First-principles data

r²SCAN+rVV10 gives one Ar atom in amorphous Al3O3N (at one cell's bottleneck, in a ring of 6 Al, 1 N and 5 O atoms, centred 1.33 Å from the nearest atom of the undisturbed glass, closest contact Ar to O 2.58 Å) (remark: a learned potential made the glass; bonds of the glass change; a lower path may be missing) a length of the hop over the barrier of 1.3 Å, a largest net move of an atom of the glass in the hop over the barrier of 1.3 Å, a barrier of that single hop from its shallower side (at coarser settings) of 0.48 eV and a barrier of that single hop from its deeper side (at coarser settings) of 0.48 eV.
r²SCAN+rVV10 predicts that platinum cluster (n = 6) on a bare monoclinic-phase HfO2(-111) substrate (before reaction with the surface) (remark: this method missed its lab check; rests on an intact structure that is metastable against reacting with the surface; the flat form isn't level) has an energy of the heaped or upright form less the flat-lying form of -0.27 eV.
r²SCAN+rVV10 predicts that WO2Cl2 adsorbed on bare Cu(111) (coverage 1.14 per nm², intact) (remark: this method missed its lab check; at best metastable, as a reacted form is lower in r2SCAN+rVV10) has an adsorption energy (negative if bound) of -0.75 eV.
r²SCAN+rVV10 predicts that t-HfO2:Y (P42/nmc) with 6.25% Y on the cation sublattice and 1.56% charge-compensating V_O on the O sublattice (epitaxially strained to the (001) plane of the polar phase at 0% biaxial strain, in its own lowest-energy orientation, single Hf30Y2O63 SQS) (remark: this method missed its lab check; the tetragonal cell is distorted, and is tetragonal only on average; linear only in small fields) has a mean static permittivity (at fixed strain) of 41.2, a static permittivity normal to the film (at fixed strain, with its fourfold axis in the film's plane) of 48.0, a lowest principal static permittivity (at fixed strain) of 21.0, a middle principal static permittivity (at fixed strain) of 34.9 and a highest principal static permittivity (at fixed strain) of 67.6.
r2SCAN meta-GGA gives vacancy-mediated migration of Cu in W in Pm-3n (occupying the W lattice site, associated with a missing W atom) (remark: this method missed its lab check on differences between solutes) an activation energy of diffusion with equilibrium vacancies of 6.67 eV and an activation energy of diffusion at a fixed vacancy concentration of 2.91 eV.
PBE0-D3(BJ)//ωB97X-D3(BJ) predicts that gaseous Ta(NtBu)(NEt2) (name: (tert-butylimido)(diethylamido)tantalum) (remark: not checked against measurements) has a vertical ionization energy of 5.85 eV, an adiabatic ionization energy (the cation is rearranged) of 5.59 eV, a vertical electron affinity of 0.37 eV, an adiabatic electron affinity of 0.59 eV and an anion vertical detachment energy of 0.92 eV.
r²SCAN+rVV10 on rescaled PBEsol geometries gives decohesion at a (0001) layer of iron atoms substituting for cobalt in Co in P63/mmc (iron sheet concentration 4.78/nm², equivalent to 1 in every 4 primitive planar cells, neutral supercell, split at an interlayer distance of 1.98 Å) (remark: not checked against measurements) a change in the rigid work of separation per Fe atom (from the pure crystal's) of -0.01 eV, a peak traction (in rigid separation, estimated at PBEsol's peak opening) of 36.7 GPa and a relative change in the peak traction (from the pure crystal's, estimated at PBEsol's peak opening) of -0.4 %.
scalar-relativistic ωB97M-V predicts that a free pair of neutral strontium and iodine atoms (lowest potential curve found, separated-atom asymptote set to zero) (remark: not checked against measurements) has an interaction energy (1.4 Å apart) of 63.68 eV, an interaction energy (1.5 Å apart) of 45.87 eV, an interaction energy (1.6 Å apart) of 32.70 eV, an interaction energy (1.8 Å apart) of 15.99 eV, an interaction energy (2 Å apart) of 6.705 eV and an interaction energy (2.2 Å apart) of 1.627 eV.
LAK on r²SCAN geometries gives an O atom (bonded to 3 In and 1 Zn at 1.94 to 2.25 Å) in amorphous indium gallium zinc oxide with an atomic ratio of In:Ga:Zn = 1:3:2 (quenched structure 3, no defects) (remark: such values missed their lab check; a learned potential made the glass) a quadrupole coupling C_Q of ¹⁷O of 1.79 MHz.
r²SCAN ΔSCF on r²SCAN+rVV10 geometries gives a C atom (in C4F4; bonded to 2 C, and to Zr of the surface) of reacted hexafluorobutadiene (split into C4F4 (on O and Zr) and 2 × F (on Zr)) on bare monoclinic ZrO2(-111) (coverage 0.75 per nm²) (remark: not checked against measurements; other products may be lower) an initial-state part of the C 1s shift (relative to C bonded to 2 C and F in gaseous C4F6) of -2.69 eV.
harmonic transition-state theory on optB88-vdW//rev-vdW-DF2 gives *SiHCl3 → *SiCl3 + *H over Mo(111) (remark: the same calculation in rev-vdW-DF2 missed its lab check on barriers; it probably has a faster way to split; the saddle is mainly another motion than the bond's breaking; further bonds break past the saddle) a log10 of the forward rate constant in s⁻¹ (200 °C) of 12.5, a log10 of the forward rate constant in s⁻¹ (300 °C) of 12.5, a log10 of the forward rate constant in s⁻¹ (400 °C) of 12.5, a log10 of the backward rate constant in s⁻¹ (300 °C, per site at unit coverages) of -8.1 and a log10 of the reaction probability per collision from the gas (300 °C) of 0.0.
r2SCAN meta-GGA gives a Ga atom (bonded to 4 O; 3.06 Å from the defect) at interstitial H (charge -1; as a hydroxyl; nearest metals Zn at 2.5 Å, Ga at 2.7 Å, Ga at 2.8 Å, Zn at 2.8 Å and In at 2.9 Å) in a-InGaZnO4 (cooling rate 3 K/ps) (remark: not checked against measurements; a learned potential made the glass; metals trap two of the electrons, and in HSE06 such forms are almost never as stable as charge +1; without the cell's charged background, about 0.2 eV higher per unit of positive charge; with the core hole its sign may differ) an initial-state Ga 1s binding-energy shift (relative to its element's mean in the defect-free film) of -0.46 eV and an initial-state Ga 1s binding-energy shift (relative to the same atom without the defect) of -0.02 eV.
HISS predicts that Ta incorporated on the Si sublattice in 4H-SiC in P63mc (k configuration on the Si sublattice, M(q = +1) = 0 μ_B, M(q = 0) = 1 μ_B) (remark: from an extrapolated curve; such barriers missed their lab check, and real ones can be far lower) has a classical capture barrier from the configuration-coordinate curves (electron capture at charge +1) of 0.22 eV.
HSE06 ΔSCF on r²SCAN+rVV10 geometries gives an O atom (in C4H11O3Si; bonded to C and Si; accepting an H bond from O) of the adsorbed product of the step O-Si(OEt)3* + H2O → O-Si(OH)(OEt)2* + EtOH (earlier: Si(OEt)4 binds at O-H and loses OEt as EtOH) on am-SiO2 with a surface OH concentration of 4.1 per nm² (surface concentration Γ = 0.69 nm⁻²) (remark: not checked against measurements; one small patch, and a learned potential made the glass; the surface is metastable, as it has a lower form; the product may have lower forms) a core-level O 1s binding-energy shift (relative to O bonded to C and Si in gaseous Si(OEt)4) of 0.53 eV.
PBE0-D3(BJ)//ωB97X-D3(BJ) predicts that gaseous AlMe2(OCH2CF3) (name: dimethyl(2,2,2-trifluoroethoxo)aluminium) (remark: not checked against measurements) has a vertical ionization energy of 9.74 eV, an adiabatic ionization energy (the cation is rearranged) of 8.73 eV, an adiabatic electron affinity of 0.31 eV and an anion vertical detachment energy of 1.22 eV.
r2SCAN meta-GGA predicts that O at an interstitial site in Pd2Si in P-62m (1 bar O2 atmosphere, in the absence of compound formation) (remark: not checked against measurements; beyond the dilute limit, so only a formal value) has a log10 of the solubility in O atoms per host atom (100 °C) of 3.6, a log10 of the solubility in O atoms per host atom (400 °C) of 0.2 and a log10 of the solubility in O atoms per host atom (800 °C) of -1.3.
HSE06 on r²SCAN geometries predicts that an In atom (bonded to 6 O; 2.61 Å from the defect) at interstitial H (charge +1; as a hydroxyl; nearest metals Ga at 2.3 Å, Ga at 2.5 Å, Ga at 2.5 Å, In at 2.6 Å and Zn at 3.0 Å) in amorphous indium gallium zinc oxide with an atomic ratio of In:Ga:Zn = 2:2:1 (remark: such values missed their lab check, which had only other elements; a learned potential made the glass) has a quadrupole coupling C_Q of ¹¹⁵In of 145 MHz.
r²SCAN+rVV10//rev-vdW-DF2 gives CF4/Ir(111) (remark: the same calculation in rev-vdW-DF2 missed its lab check) an adsorption energy (negative if bound) of -0.25 eV and a formation energy (against HF(g), CH4(g) and H2(g)) of 2.28 eV.
r²SCAN+rVV10 gives rock salt AlN with Be on 12.5% of the cation sites and compensating vacancies on 4.17% of the N sites (stress-free, one quasi-random Al42Be6N46 cell) a volume per cation site of 16.30 Å³.
harmonic transition-state theory on optB88-vdW//rev-vdW-DF2 gives the dissociation of SiClN(C(CH3)(NCH3))(CH3)* into Me-amd* and SiCl* on Si-terminated CoSi2(111) (Me-amd: N,N'-dimethylacetamidinate) (remark: the same calculation in rev-vdW-DF2 missed its lab check on barriers) a log10 of the forward rate constant in s⁻¹ (200 °C) of 0.3, a log10 of the forward rate constant in s⁻¹ (300 °C) of 2.4, a log10 of the forward rate constant in s⁻¹ (400 °C) of 4.0 and a log10 of the backward rate constant in s⁻¹ (300 °C, per site at unit coverages) of 5.6.
HSE06 hybrid DFT gives an added Cl atom (bonded to 1 Si at 2.02 Å; 1.0 Å into the amorphous SiO2 from the interface) at a Si dangling bond (backed by two N and one O) with added Cl (charge 0; 0.1 Å into the amorphous SiO2 from the interface) in a stack of SiO2/Si3N4 (remark: one small model of the interface) an intrinsic-atomic-orbital (IAO) charge of Cl (ground state) of -0.26 e.
r²SCAN + a Boltzmann size-effect model gives In3Pd2 in P-3m1 ((10-11) single crystal, transport along [-12-10], fully diffuse surface scattering (p = 0)) (remark: not checked against measurements; its bulk resistivity comes from a calculation that missed its lab check) a thin-film resistivity at 295 K (5 nm thick) of 20.3 μΩ cm, a thin-film resistivity at 295 K (10 nm thick) of 14.3 μΩ cm and a thin-film resistivity at 295 K (20 nm thick) of 10.9 μΩ cm.
transition-state theory on optB88-vdW//r²SCAN+rVV10 predicts that the reaction CoCp(CO)2 → C7H4CoO2* + H* (by C-H scission; CoCp(CO)2 = dicarbonyl(cyclopentadienyl)cobalt) at a full inhibitor layer of bis(dimethylamino)dimethylsilane (bound by SiMe2(NMe2)2 → SiC6H17N2* + ½ H2; 1.9 per nm²) on bare Ru(0001) (1.57 nm² cell, gas at 10 Pa) (remark: not checked against measurements; an unconfirmed saddle; no path to this product was searched; the inhibitors move aside, over an unknown barrier; with estimated vibrations) has a log10 of the net rate per site in s⁻¹, ignoring competing reactions (150 °C) of -11.2, a log10 of the net rate per site in s⁻¹, ignoring competing reactions (250 °C) of -9.4 and a log10 of the net rate per site in s⁻¹, ignoring competing reactions (350 °C) of -8.1.
LAK on r²SCAN geometries predicts that an H on metal at interstitial H (charge -1) in amorphous indium gallium zinc oxide with an atomic ratio of In:Ga:Zn = 1:2:1 (remark: such values missed their lab check, which had only other elements; a learned potential made the glass; most sites include a lasting rearrangement of the glass; most sites probably have a lower form) has a size of the quadrupole coupling C_Q of ²H (mean over 15 sites) of 0.061 MHz, a size of the quadrupole coupling C_Q of ²H (lowest of 15 sites) of 0.032 MHz, a size of the quadrupole coupling C_Q of ²H (highest of 15 sites) of 0.084 MHz, a scatter (1σ) of the size of the quadrupole coupling C_Q of ²H (over 15 sites) of 0.015 MHz, a size of the quadrupole coupling C_Q of ²H (mean over the 6 sites where it's bonded to 1 Ga and 1 Zn) of 0.065 MHz and a size of the quadrupole coupling C_Q of ²H (mean over the 4 sites where it's bonded to 1 In and 1 Zn) of 0.055 MHz.